Computed values

An O atom (bonded to 2 In, 1 Ga and 1 Zn at 1.90 to 2.24 Å) in a-InGaZnO4 (pristine, quenched model 5) was studied in LAK on r²SCAN geometries (remark: such values missed their lab check; a learned potential made the glass; the sign means little, as η is near 1), where its C_Q(¹⁷O) equals -1.69 MHz.